Mg2Zn3Al2, (010) film, about 10 Å thick (on the ordered crystal's own axes), with Hg for the outermost Mg / r²SCAN / density of states within about 0.2 eV of the Fermi level 0.361 states/eV per atom